Calculated properties

Formula; Symmetry; Case; Method; Remark; Result
Zr3Si3N8; R3, rhombohedral; +1% uniaxial strain along [0001]; LAK; -; hole mass (harmonic mean over directions) 2.055 m_e
Ge3Sn3N8; R-3m, rhombohedral; +2% biaxial strain in the (11-20) plane, other dimensions held; rSCAN; -; hole mass (harmonic mean over directions) 0.727 m_e
La5YO9; Cm, monoclinic; -; DFT-PBEsol; doubtful; hole mass (harmonic mean over directions) 2.230 m_e
WMoS2Se2; -; sheet, +2.25% biaxial strain in its plane; DFT-r2SCAN; -; "hole mass (harmonic mean over directions) 1.953 m_e; energy relative to the unstrained cell 14.75 meV/atom; mean in-plane stress, positive in tension 3.404 N/m"